Computed values

We ran r2SCAN on an O atom (neighbours Ga at 1.93 Å (which has 4 O), Zn at 1.93 Å (4 O), In at 2.10 Å (5 O), Zn at 2.34 Å (5 O); H at 2.04 Å; 1.78 Å from the defect) at an O vacancy holding one H (charge -1; as H on metal; the missing O was bonded to 1 In, 1 Ga and 2 Zn; nearest metals Ga at 1.2 Å, Ga at 1.7 Å, Ga at 2.8 Å, Zn at 3.0 Å and In at 3.3 Å) in amorphous InGaZnO4 (cooled at 3 K/ps) (remark: not checked against measurements; a learned potential made the glass; it may ionize in a larger cell; metals trap two of the electrons, and in HSE06 such forms are almost never as stable as charge +1; without the cell's charged background, about 0.2 eV higher per unit of positive charge; with the core hole its sign may differ) and found that its O 1s XPS binding energy shift (initial-state approximation) referenced to the mean of all O sites in the defect-free film is -0.45 eV and its initial-state contribution to the O 1s binding energy shift, referenced to the same atom with no defect present is -0.82 eV.

We ran r2SCAN on an O atom (bonded to 4 Zn; 3.09 Å from the defect) at an O vacancy holding one H (charge -1; as H on metal; the missing O was bonded to 4 Zn; nearest metals Zn at 1.3 Å, Zn at 1.7 Å, Zn at 1.7 Å, Zn at 2.8 Å and In at 3.3 Å) in In-Zn-O in the amorphous phase (In:Zn at. ratio 1:3) (remark: not checked against measurements; a learned potential made the glass; it may ionize in a larger cell; metals trap two of the electrons, and in HSE06 such forms are almost never as stable as charge +1; includes a lasting rearrangement of the glass; without the cell's charged background, about 0.2 eV higher per unit of positive charge; with the core hole its sign may differ) and found that its O 1s XPS binding energy shift (initial-state approximation) referenced to the mean of all O sites in the defect-free film is 0.06 eV and its initial-state contribution to the O 1s binding energy shift, referenced to the same atom with no defect present is -0.01 eV.

When an O atom (bonded to 4 In; 2.75 Å from the defect) at an O vacancy (charge +2; the missing O was bonded to 4 In; nearest metals In at 2.5 Å, In at 2.6 Å, In at 2.6 Å, In at 2.8 Å and In at 3.3 Å) in amorphous In2O3 is calculated with r2SCAN (remark: not checked against measurements; a learned potential made the glass; without the cell's charged background, about 0.2 eV higher per unit of positive charge; with the core hole its sign may differ), the O 1s XPS binding energy shift (initial-state approximation) referenced to the mean of all O sites in the defect-free film is 0.42 eV and the initial-state contribution to the O 1s binding energy shift, referenced to the same atom with no defect present is 0.18 eV.

When an O atom (bonded to 1 In, 1 Ga and 1 Zn; to 2 In, 1 Ga and 1 Zn without the defect; 2.59 Å from the defect) at an O vacancy (charge +2; the missing O was bonded to 1 In, 2 Ga and 1 Zn; nearest metals Zn at 2.0 Å, In at 2.1 Å, Ga at 2.2 Å, Ga at 2.3 Å and In at 3.7 Å) in amorphous oxide with a metal composition of In:Ga:Zn = 3:1:2 is calculated with r2SCAN (remark: not checked against measurements; a learned potential made the glass; includes a lasting rearrangement of the glass; without the cell's charged background, about 0.2 eV higher per unit of positive charge; with the core hole its sign may differ), the O 1s XPS binding energy shift (initial-state approximation) referenced to the mean of all O sites in the defect-free film is 0.35 eV and the initial-state contribution to the O 1s binding energy shift, referenced to the same atom with no defect present is 0.14 eV.

We ran r2SCAN on an O atom (bonded to 1 In, 1 Ga and 2 Zn; 3.33 Å from the defect) at an O vacancy (charge 0; the missing O was bonded to 1 In and 1 Ga; nearest metals Ga at 1.6 Å, In at 1.7 Å, Ga at 2.8 Å, Zn at 3.0 Å and Ga at 3.7 Å) in amorphous oxide with a metal composition of In:Ga:Zn = 1:4:1 (remark: not checked against measurements; a learned potential made the glass; with the core hole its sign may differ) and found that its O 1s XPS binding energy shift (initial-state approximation) referenced to the mean of all O sites in the defect-free film is 0.41 eV and its initial-state contribution to the O 1s binding energy shift, referenced to the same atom with no defect present is -0.21 eV.

We ran r2SCAN on an O atom (bonded to 3 Ga; to 4 Ga without the defect; 3.52 Å from the defect) at interstitial H (charge -1; as a hydroxyl; nearest metals Ga at 2.0 Å, Ga at 2.5 Å, Ga at 2.5 Å, Ga at 3.1 Å and Ga at 3.7 Å) in Ga$_{2}$O$_{3}$ (amorphous) (remark: not checked against measurements; a learned potential made the glass; metals trap two of the electrons, and in HSE06 such forms are almost never as stable as charge +1; without the cell's charged background, about 0.2 eV higher per unit of positive charge; with the core hole its sign may differ) and found that its O 1s XPS binding energy shift (initial-state approximation) referenced to the mean of all O sites in the defect-free film is -0.55 eV and its initial-state contribution to the O 1s binding energy shift, referenced to the same atom with no defect present is -0.13 eV.

When an O atom (bonded to 2 In and 1 Ga; 3.20 Å from the defect) at interstitial H (charge -1; as H on metal; nearest metals In at 1.8 Å, Ga at 1.9 Å, In at 2.8 Å, In at 3.0 Å and In at 3.2 Å) in amorphous oxide with a metal composition of In:Ga:Zn = 3:1:1 is calculated with r2SCAN (remark: not checked against measurements; a learned potential made the glass; usually not the lowest form at this charge; without the cell's charged background, about 0.2 eV higher per unit of positive charge; with the core hole its sign may differ), the O 1s XPS binding energy shift (initial-state approximation) referenced to the mean of all O sites in the defect-free film is -0.11 eV and the initial-state contribution to the O 1s binding energy shift, referenced to the same atom with no defect present is 0.03 eV.

When an O atom (bonded to 1 Ga and 2 Zn; to 1 Ga and 3 Zn without the defect; 3.63 Å from the defect) at interstitial H (charge -1; as a hydroxyl; nearest metals In at 2.4 Å, Zn at 2.5 Å, In at 2.6 Å, Zn at 2.6 Å and Ga at 3.5 Å) in amorphous oxide with a metal composition of In:Ga:Zn = 1:1:4 is calculated with r2SCAN (remark: not checked against measurements; a learned potential made the glass; it may ionize in a larger cell; metals trap two of the electrons, and in HSE06 such forms are almost never as stable as charge +1; without the cell's charged background, about 0.2 eV higher per unit of positive charge; with the core hole its sign may differ), the O 1s XPS binding energy shift (initial-state approximation) referenced to the mean of all O sites in the defect-free film is -0.28 eV and the initial-state contribution to the O 1s binding energy shift, referenced to the same atom with no defect present is -0.30 eV.

When an O atom (bonded to 2 In and 2 Ga; 2.94 Å from the defect) at an O vacancy holding one H (charge -1; as H on metal; the missing O was bonded to 3 Ga; nearest metals Ga at 1.9 Å, Ga at 2.0 Å, Ga at 2.6 Å, Ga at 3.2 Å and Ga at 3.4 Å) in In-Ga-O in the amorphous phase (In:Ga at. ratio 1:5) is calculated with r2SCAN (remark: not checked against measurements; a learned potential made the glass; metals trap two of the electrons, and in HSE06 such forms are almost never as stable as charge +1; without the cell's charged background, about 0.2 eV higher per unit of positive charge; with the core hole its sign may differ), the O 1s XPS binding energy shift (initial-state approximation) referenced to the mean of all O sites in the defect-free film is 0.10 eV and the initial-state contribution to the O 1s binding energy shift, referenced to the same atom with no defect present is 0.01 eV.

We ran r2SCAN on an O atom (neighbours Ga at 1.84 Å (which has 3 O), Ga at 1.95 Å (4 O), In at 2.20 Å (6 O); 2.4 Å from the defect) at an O vacancy holding one H (charge +1; as H on metal; the missing O was bonded to 1 In and 2 Ga; nearest metals Ga at 1.8 Å, Ga at 2.2 Å, In at 2.3 Å, In at 3.2 Å and Ga at 3.2 Å) in In-Ga-O in the amorphous phase (In:Ga at. ratio 3:1) (remark: not checked against measurements; a learned potential made the glass; without the cell's charged background, about 0.2 eV higher per unit of positive charge; with the core hole its sign may differ) and found that its O 1s XPS binding energy shift (initial-state approximation) referenced to the mean of all O sites in the defect-free film is 0.47 eV and its initial-state contribution to the O 1s binding energy shift, referenced to the same atom with no defect present is 0.57 eV.

We ran r2SCAN on an O atom (bonded to 1 In and 2 Ga; 2.90 Å from the defect) at interstitial H (charge +1; as a hydroxyl; nearest metals Ga at 2.4 Å, Ga at 2.5 Å, In at 2.5 Å, In at 2.6 Å and Ga at 3.1 Å) in amorphous In-Ga oxide (In:Ga = 1:1) (remark: not checked against measurements; a learned potential made the glass; without the cell's charged background, about 0.2 eV higher per unit of positive charge; with the core hole its sign may differ) and found that its O 1s XPS binding energy shift (initial-state approximation) referenced to the mean of all O sites in the defect-free film is -0.39 eV and its initial-state contribution to the O 1s binding energy shift, referenced to the same atom with no defect present is 0.03 eV.

We ran r2SCAN on an O atom (bonded to 1 In and 3 Zn; 2.96 Å from the defect) at an O vacancy holding one H (charge -1; as H on metal; the missing O was bonded to 2 In and 2 Zn; nearest metals Zn at 1.8 Å, In at 2.0 Å, Zn at 2.3 Å, In at 2.7 Å and In at 3.7 Å) in amorphous oxide with a metal composition of In:Ga:Zn = 5:1:6 (remark: not checked against measurements; a learned potential made the glass; it may ionize in a larger cell; metals trap two of the electrons, and in HSE06 such forms are almost never as stable as charge +1; without the cell's charged background, about 0.2 eV higher per unit of positive charge; with the core hole its sign may differ) and found that its O 1s XPS binding energy shift (initial-state approximation) referenced to the mean of all O sites in the defect-free film is 0.20 eV and its initial-state contribution to the O 1s binding energy shift, referenced to the same atom with no defect present is -0.10 eV.

We ran r2SCAN on an O atom (bonded to 2 Ga and 1 Zn; 3.90 Å from the defect) at interstitial H (charge +1; as a hydroxyl; nearest metals Zn at 2.4 Å, Zn at 2.5 Å, Ga at 2.6 Å, Zn at 2.7 Å and In at 2.7 Å) in amorphous oxide with a metal composition of In:Ga:Zn = 1:3:2 (remark: not checked against measurements; a learned potential made the glass; without the cell's charged background, about 0.2 eV higher per unit of positive charge; with the core hole its sign may differ) and found that its O 1s XPS binding energy shift (initial-state approximation) referenced to the mean of all O sites in the defect-free film is -0.40 eV and its initial-state contribution to the O 1s binding energy shift, referenced to the same atom with no defect present is 0.07 eV.

When an O atom (neighbours Ga at 1.85 Å (which has 4 O), Ga at 1.97 Å (5 O), In at 2.10 Å (5 O)) in amorphous oxide with a metal composition of In:Ga:Zn = 1:2:1 (pristine structure from quench run 2) is calculated with r2SCAN (remark: not checked against measurements; a learned potential made the glass), the O 1s XPS binding energy shift (initial-state approximation) referenced to the mean of all O sites in the defect-free film is 0.19 eV.

We ran r2SCAN on an O atom (bonded to 2 In and 1 Ga; 2.80 Å from the defect) at interstitial H (charge -1; as H on metal; nearest metals In at 1.9 Å, In at 2.3 Å, In at 2.9 Å, Ga at 3.1 Å and Ga at 3.4 Å) in amorphous oxide with a metal composition of In:Ga:Zn = 10:1:1 (remark: not checked against measurements; a learned potential made the glass; usually not the lowest form at this charge; without the cell's charged background, about 0.2 eV higher per unit of positive charge; with the core hole its sign may differ) and found that its O 1s XPS binding energy shift (initial-state approximation) referenced to the mean of all O sites in the defect-free film is -0.21 eV and its initial-state contribution to the O 1s binding energy shift, referenced to the same atom with no defect present is -0.11 eV.

We ran r2SCAN on an O atom (neighbours Ga at 1.89 Å (which has 4 O), Zn at 2.08 Å (4 O), In at 2.14 Å (6 O), In at 2.40 Å (6 O)) in amorphous In-Ga-Zn oxide (In:Ga:Zn = 4:1:1) (defect-free, quenched sample 3) (remark: not checked against measurements; a learned potential made the glass) and found that its O 1s XPS binding energy shift (initial-state approximation) referenced to the mean of all O sites in the defect-free film is 0.90 eV.

When an O atom (neighbours Ga at 1.84 Å (which has 4 O), Ga at 1.86 Å (4 O), Zn at 1.91 Å (4 O)) in amorphous Ga-Zn oxide (Ga:Zn = 2:1) (defect-free, quenched sample 1) is calculated with r2SCAN (remark: not checked against measurements; a learned potential made the glass), the O 1s XPS binding energy shift (initial-state approximation) referenced to the mean of all O sites in the defect-free film is 0.24 eV.

When an O atom (bonded to 1 In and 2 Zn; to 2 In and 2 Zn without the defect; 3.11 Å from the defect) at an O vacancy holding two H (charge +2; as one H on metal and a hydroxyl; the missing O was bonded to 1 In and 3 Zn; nearest metals Zn at 1.7 Å, Zn at 2.2 Å, Zn at 2.2 Å, In at 2.5 Å and Zn at 3.0 Å) in amorphous oxide with a metal composition of In:Ga:Zn = 2:1:3 is calculated with r2SCAN (remark: not checked against measurements; a learned potential made the glass; without the cell's charged background, about 0.2 eV higher per unit of positive charge; with the core hole its sign may differ), the O 1s XPS binding energy shift (initial-state approximation) referenced to the mean of all O sites in the defect-free film is 0.09 eV and the initial-state contribution to the O 1s binding energy shift, referenced to the same atom with no defect present is 0.15 eV.

When an O atom (bonded to 4 Zn; 3.78 Å from the defect) at interstitial H (charge -1; as H on metal; nearest metals Zn at 1.7 Å, Zn at 1.7 Å, Zn at 1.8 Å, Zn at 2.8 Å and In at 3.2 Å) in amorphous In-Zn oxide (In:Zn = 1:2) is calculated with r2SCAN (remark: not checked against measurements; a learned potential made the glass; it may ionize in a larger cell; usually not the lowest form at this charge; without the cell's charged background, about 0.2 eV higher per unit of positive charge; with the core hole its sign may differ), the O 1s XPS binding energy shift (initial-state approximation) referenced to the mean of all O sites in the defect-free film is 0.46 eV and the initial-state contribution to the O 1s binding energy shift, referenced to the same atom with no defect present is 0.02 eV.

When an O atom (bonded to 3 Ga and 1 Zn; to 3 Ga without the defect; 3.72 Å from the defect) at an O vacancy (charge +2; the missing O was bonded to 3 Ga; nearest metals Ga at 2.3 Å, Ga at 2.3 Å, Ga at 2.6 Å, Ga at 2.8 Å and Ga at 3.5 Å) in Ga-Zn-O in the amorphous phase (Ga:Zn at. ratio 5:1) is calculated with r2SCAN (remark: not checked against measurements; a learned potential made the glass; without the cell's charged background, about 0.2 eV higher per unit of positive charge; with the core hole its sign may differ), the O 1s XPS binding energy shift (initial-state approximation) referenced to the mean of all O sites in the defect-free film is -0.40 eV and the initial-state contribution to the O 1s binding energy shift, referenced to the same atom with no defect present is 0.02 eV.

We ran r2SCAN on an O atom (bonded to 1 Ga and 2 Zn; 3.43 Å from the defect) at an O vacancy (charge 0; the missing O was bonded to 2 In and 2 Zn; nearest metals Zn at 1.7 Å, In at 1.8 Å, In at 2.5 Å, Zn at 2.6 Å and Zn at 3.5 Å) in amorphous In-Ga-Zn oxide (In:Ga:Zn = 1:1:2) (remark: not checked against measurements; a learned potential made the glass; with the core hole its sign may differ) and found that its O 1s XPS binding energy shift (initial-state approximation) referenced to the mean of all O sites in the defect-free film is -0.29 eV and its initial-state contribution to the O 1s binding energy shift, referenced to the same atom with no defect present is -0.01 eV.

When an O atom (bonded to 1 In, 1 Ga and 1 Zn; 2.92 Å from the defect) at an O vacancy holding one H (charge +1; as H on metal; the missing O was bonded to 3 In and 1 Zn; nearest metals Zn at 1.8 Å, In at 2.2 Å, In at 2.4 Å, In at 2.6 Å and In at 3.2 Å) in amorphous oxide with a metal composition of In:Ga:Zn = 2:1:2 is calculated with r2SCAN (remark: not checked against measurements; a learned potential made the glass; without the cell's charged background, about 0.2 eV higher per unit of positive charge; with the core hole its sign may differ), the O 1s XPS binding energy shift (initial-state approximation) referenced to the mean of all O sites in the defect-free film is 0.01 eV and the initial-state contribution to the O 1s binding energy shift, referenced to the same atom with no defect present is 0.07 eV.

When an O atom (bonded to 2 In and 2 Ga; 3.84 Å from the defect) at interstitial H (charge -1; as a hydroxyl; nearest metals Ga at 2.3 Å, In at 2.6 Å, Ga at 2.7 Å, In at 3.0 Å and Ga at 3.5 Å) in In-Ga-O in the amorphous phase (In:Ga at. ratio 2:1) is calculated with r2SCAN (remark: not checked against measurements; a learned potential made the glass; it may ionize in a larger cell; metals trap two of the electrons, and in HSE06 such forms are almost never as stable as charge +1; includes a lasting rearrangement of the glass; without the cell's charged background, about 0.2 eV higher per unit of positive charge; with the core hole its sign may differ), the O 1s XPS binding energy shift (initial-state approximation) referenced to the mean of all O sites in the defect-free film is 0.60 eV and the initial-state contribution to the O 1s binding energy shift, referenced to the same atom with no defect present is -0.13 eV.

When an O atom (bonded to 3 In; to 3 In and 1 Zn without the defect; 2.42 Å from the defect) at interstitial H (charge +1; as a hydroxyl; nearest metals In at 2.5 Å, In at 2.6 Å, In at 2.9 Å, In at 3.2 Å and Zn at 3.2 Å) in amorphous In-Zn oxide (In:Zn = 1:1) is calculated with r2SCAN (remark: not checked against measurements; a learned potential made the glass; includes a lasting rearrangement of the glass; without the cell's charged background, about 0.2 eV higher per unit of positive charge; with the core hole its sign may differ), the O 1s XPS binding energy shift (initial-state approximation) referenced to the mean of all O sites in the defect-free film is -0.15 eV and the initial-state contribution to the O 1s binding energy shift, referenced to the same atom with no defect present is -0.27 eV.

We ran r2SCAN on interstitial H (charge +1) in amorphous In-Zn oxide (In:Zn = 5:1) (remark: not checked against measurements; a learned potential made the glass; without the cell's charged background, about 0.2 eV higher per unit of positive charge; with the core hole its sign may differ) and found that its O 1s core-level shift ΔE$_{B}$ in the initial-state approximation, averaged over O within 4 Å of the defect excluding hydroxyl groups and referenced to those atoms without the defect (mean value for 8 sites) is 0.08 eV, its initial-state O 1s ⟨E$_{B}$(with defect) − E$_{B}$(without defect)⟩ over the same non-OH O atoms within 4 Å of the defect (minimum of 8 sites) is -0.03 eV and its highest of 8 per-site averages of the initial-state O 1s XPS binding energy shift for non-hydroxyl oxygen within 4 Å of the defect, with respect to the same atoms in its absence is 0.15 eV.

When an O atom (bonded to 2 In, 1 Ga and 1 Zn; to 2 In and 1 Ga without the defect; 3.63 Å from the defect) at interstitial H (charge -1; as a hydroxyl; nearest metals In at 2.6 Å, In at 2.7 Å, In at 3.0 Å, Zn at 3.0 Å and In at 3.2 Å) in amorphous oxide with a metal composition of In:Ga:Zn = 4:2:3 is calculated with r2SCAN (remark: not checked against measurements; a learned potential made the glass; metals trap two of the electrons, and in HSE06 such forms are almost never as stable as charge +1; without the cell's charged background, about 0.2 eV higher per unit of positive charge; with the core hole its sign may differ), the O 1s XPS binding energy shift (initial-state approximation) referenced to the mean of all O sites in the defect-free film is -0.54 eV and the initial-state contribution to the O 1s binding energy shift, referenced to the same atom with no defect present is -0.14 eV.

We ran r2SCAN on interstitial H (charge -1) in amorphous In-Ga-Zn oxide (In:Ga:Zn = 5:1:3) (remark: not checked against measurements; a learned potential made the glass; without the cell's charged background, about 0.2 eV higher per unit of positive charge; with the core hole its sign may differ; some sites include a lasting rearrangement of the glass; most sites probably have a lower form) and found that its initial-state O 1s BE shift (avg. over O within 4 Å of the defect vs. same atoms without it, avg. of 16 sites) is -0.11 eV, its minimum over 16 defect sites of the mean initial-state O 1s core-level binding-energy shift of O atoms within 4 Å of the defect, relative to the same atoms without the defect is -0.27 eV and its initial-state ΔE$_{B}$(O 1s) (mean for the defect's O neighbors within 4 Å, referenced to the same atoms in the defect-free cell, highest of 16 sites) is 0.05 eV.